crystal & case & method & remark & Pt 4f7/2 BE (vs. E$_F$, one-point calibration to experiment) [eV] & Pt 4f7/2 binding energy shift relative to the substrate peak [eV] \\
\hline
clean Pt(111) surface & surface Pt atom (bonded to H and 9 Pt; level with the adsorbate-free surface's top heavy atom; one of 3 alike) beside the adsorbed product of the step Et* → CH2=CH2* + H* (earlier: Et is adsorbed alone), coverage 0.94 per nm² & PBEsol ΔSCF on r2SCAN+rVV10 geometries & the program warned about the relaxation's electronic state; the product may have lower forms & 70.83 & -0.23 \\